Simulation summary

* reaction MoCp(CO)2(NO)* → Mo(CO)2(NO)* + (Cp)* on Mo(110) precovered with 1.1 (Cp) per nm², slab area 1.75 × 10⁻¹⁴ cm² per cell: rev-vdW-DF2 (remark: this method missed its lab check on clean surfaces' barriers; DFT didn't follow the whole path; the clean surface's value is doubtful) energy of the transition state less that on the clean surface, both relative to the gas -0.15 eV
* the reaction Rh(C2H4)2(Cp)* + O* → Rh(cyclo[CCHCHCHCH])(C2H4)2* + OH* on Rh(111) precovered with 5.1 O per nm², 1.57 nm² cell: optB88-vdW//rev-vdW-DF2 (remark: the same calculation in rev-vdW-DF2 missed its lab check on clean surfaces' barriers; the clean surface's cell may differ in width) energy of the transition state less that on the clean surface, both relative to the gas 0.29 eV
* the reaction H2* → 2 H* on Ru(0001) precovered with 1.3 chd per nm², 1.59 nm² cell, chd: 1,3-cyclohexadiene: RPBE//rev-vdW-DF2 (remark: the search may have missed a lower arrangement of the layer; the clean surface's cell may differ in width) energy of the transition state less that on the clean surface, both relative to the gas 0.12 eV
* the reaction Zn(C2H5)2* → Zn(C2H5)* + C2H5* on Ir(111) precovered with 11.6 F per nm², 1.03 nm² cell: optB88-vdW//rev-vdW-DF2 (remark: the same calculation in rev-vdW-DF2 missed its lab check on clean surfaces' barriers; a reactant or product has no intact minimum; further bonds break past the saddle; it binds differently on the clean surface) energy of the transition state less that on the clean surface, both relative to the gas -1.20 eV